Q: What does MACE-MPA-0 (machine-learned potential) give for the (0001) surface of Fe5Co2 (space group R-3m) (11.3 Å film)?
A: The surface energy σ is 2.98 J/m2.

Q: What does r2SCAN+D3(BJ) give for a neutral Ti-on-Al antisite (TiAl) in Ti5Ru4Al (space group P4/mmm) (40-atom supercell)?
A: The density of states within about 0.4 eV of the Fermi energy is 0.425 states/eV per atom.

Task: estimate the PBEsol result for a neutral Pt-on-Mg antisite (PtMg) in Mg2Pt3Si (space group R-3m) (24-atom supercell).
Answer: density of states within about 0.4 eV of the Fermi energy 0.280 states/eV per atom

Q: What does r2SCAN+SOC give for Si on the Ge site (SiGe) in TiRh4Zn2Ge (space group P4/mmm) (1/4 substitution)?
A: The density of states within about 0.4 eV of the Fermi energy is 0.312 states/eV per atom.

Task: estimate the BEEF-vdW result for a neutral La vacancy defect (VLa) in La2Rh4ZnGe3 (space group P-4m2) (30-atom supercell).
Answer: density of states within about 0.4 eV of the Fermi energy 0.574 states/eV per atom

Task: estimate the HSE06 result for double perovskite Sr2LuBiO6(010) surface (slab thickness = 5.9 Å).
Answer: IP 5.77 eV

Q: What does r2SCAN give for Hf2CuGe2(100) surface (space group C2/m) (slab thickness = 8.9 Å)?
A: The surface energy σ is 1.94 J/m2.

Task: estimate the HSE06+D3(BJ) result for Se substituting for S (next to 2 Ta and 1 W) in Ta3WS6Te2 (space group P1) (1 in 24) (remark: doubtful: the cells may differ in a second way, such as a distortion that only some of them made, so their differences needn't come from the stated change).
Answer: density of states within about 0.4 eV of the Fermi energy 0.302 states/eV per atom

Q: What does r2SCAN+SOC give for the (11-20) surface plane of KIrF6 (potassium hexafluoroiridate(V)) (space group R-3m) (slab thickness = 3.8 Å)?
A: The E_vac − E_CBM is 6.66 eV.

Q: What does r2SCAN give for a slab model of the (110) surface of Cs2In2As2S (approximately 12 Å thick, indexed in the ordered unit cell, with Rb on the outermost Cs sites)?
A: The IP is 3.68 eV.

Task: estimate the PBEsol result for Ti2VSi3 (space group Amm2) (remark: without LO-TO splitting).
Answer: ω_max(Γ) 411 cm⁻¹

Task: estimate the TM result for Ta2Ni3(100) surface (space group P4/nmm) (slab thickness = 9.4 Å) (remark: doubtful: it includes the strain energy of another functional's geometry).
Answer: surface energy σ 3.45 J/m2

Q: What does LDA give for Ga on the Co site (GaCo) in a sheet of CoPtSe4 (1/6 substitution)?
A: The density of states within about 0.4 eV of the Fermi energy is 0.815 states/eV per atom.

Task: estimate the r2SCAN result for a neutral Ge vacancy defect (VGe) in Hf4AuGeN2 (space group P-6m2) (32-atom supercell).
Answer: density of states within about 0.4 eV of the Fermi energy 0.393 states/eV per atom

Q: What does rVV10 give for Y2O2BrI (space group P4mm)?
A: The K_0 is 39 GPa.

Q: What does PBEsol give for Ni2AuCu (space group P4mm)?
A: The stiffness matrix element C12 is 139.0 GPa, the stiffness matrix element C13 is 181.5 GPa, the stiffness matrix element C33 is 193.6 GPa, the stiffness matrix element C44 is 100.3 GPa, the maximum local spin moment is 0.498 μ_B and the Poisson's ratio (Hill) is 0.372.

Q: What does r2SCAN give for Hf3ZrIr2Ga6 (space group R3m)?
A: The V/N is 16.5 Å3/atom.

Task: estimate the r2SCAN result for In substituting for Sc (12-fold site) in Y2Sc2O (space group P4/mmm) (1 in 12).
Answer: density of states within about 0.4 eV of the Fermi energy 0.992 states/eV per atom

Q: What does TM give for a neutral Te vacancy defect (Va_Te) (next to 3 Zr) in a sheet of Zr2VTe6 (27-atom supercell) (remark: doubtful)?
A: The WF is 4.72 eV.

Q: What does HSE06+D3(BJ) give for a two-dimensional (2D) nanosheet of HfTi2VSe8 (space group P2/m) (1 ML) (remark: doubtful)?
A: The WF is 5.79 eV.

Task: estimate the HSE06 result for the (100) surface of PuOCl (space group P4/nmm) (7.9 Å film).
Answer: maximum local spin moment 4.342 μ_B

Task: estimate the r2SCAN result for a neutral O vacancy defect (VO) (site 1 of 3) in AgInSe2O8 (space group C2/m) (36-atom supercell).
Answer: calculated maximum gap around the Fermi energy 1.592 eV and calculated energy separation between the highest filled and lowest empty states 1.592 eV

Task: estimate the r2SCAN result for a neutral C vacancy defect (VC) in Hf8C2N3 (space group C2/m) (26-atom supercell).
Answer: density of states within about 0.4 eV of the Fermi energy 0.443 states/eV per atom

Q: What does r2SCAN+D3(BJ)-ATM give for In on the Ga site (InGa) in BaGaAl (space group P4/nmm) (1/8 substitution)?
A: The substitution energy E_sub is 0.18 eV.

Q: What does HSE06+D3 give for a two-dimensional (2D) nanosheet of SiSSe (space group P2_1/c) (1 ML)?
A: The IP is 6.92 eV.

Q: What does r2SCAN+D3(BJ)-ATM give for a two-dimensional (2D) nanosheet of Nb3Br8 (triniobium octabromide) (space group P-3m1) (1 ML)?
A: The density of states within about 0.2 eV of the Fermi energy is 0.507 states/eV per atom.

Task: estimate the PBEsol+D3(BJ) result for La2InGa(110) surface (space group P4/mmm) (slab thickness = 10.7 Å) (remark: doubtful: it includes the strain energy of another functional's geometry).
Answer: surface energy σ 1.28 J/m2

Task: estimate the r2SCAN result for a neutral Sb vacancy defect (VSb) in Ni3Sb (space group Pm-3n) (32-atom supercell) (remark: doubtful: the average over energy may be far from the value at the Fermi level itself, and can even change the other way).
Answer: density of states within about 0.4 eV of the Fermi energy 1.330 states/eV per atom

Q: What does SevenNet-0 (machine-learned potential) give for Sc4FeAl3 (space group P4/mmm) (remark: without LO-TO splitting)?
A: The ω_max(Γ) is 258 cm⁻¹.

Q: What does HSE06 give for Sn2Si5(001) surface (space group C2/m) (H-terminated 9.2 Å slab)?
A: The calculated direct gap E_g,dir is 1.378 eV and the surface energy referenced to the bulk and molecular H2 is 0.349 J/m2.

Task: estimate the PBEsol result for NbMo2Pt2Si6 (space group Cm).
Answer: ΔH_f -0.43 eV atom⁻¹

Task: estimate the OFR2 result for Hf3Pt2NiAl3 (space group P-62m).
Answer: ΔH_f -0.93 eV atom⁻¹